formula; space group; method; result
orthorhombic Lu2Pt; Pnma, no. 62; r2SCAN+rVV10; "mass per unit volume 13.27 g/cm3; cohesive energy (E_coh) 6.14 eV per atom; density of states at the Fermi level 0.775 per eV per atom"
monoclinic Cs2Au3Sn2; P21/c, no. 14; r2SCAN meta-GGA; "mass per unit volume 7.28 g/cm3; decomposition energy (negative if stable) 28 meV/atom; cohesive energy (E_coh) 2.96 eV per atom; density of states at the Fermi level 0.34 per eV per atom"
hexagonal CaNi3; P63/mmc, no. 194; r2SCAN meta-GGA; "mass per unit volume 5.44 g/cm3; decomposition energy (negative if stable) 79 meV/atom; cohesive energy (E_coh) 4.04 eV per atom; density of states at the Fermi level 0.80 per eV per atom"
tetragonal TaFe2B2; I4/mmm, no. 139; r2SCAN meta-GGA; "mass per unit volume 10.46 g/cm3; decomposition energy (negative if stable) 55 meV/atom; cohesive energy (E_coh) 6.38 eV per atom; density of states at the Fermi level 0.44 per eV per atom"